Task: estimate the r2SCAN+rVV10 result for one Sn atom on free-standing monolayer 1T-PtSe2 with one Pt vacancy (where it lands from above) (remark: the atom pulls one of the sheet's from its place).
Answer: Hirshfeld moment of Sn 0.00 μB and net spin moment 0.0 μB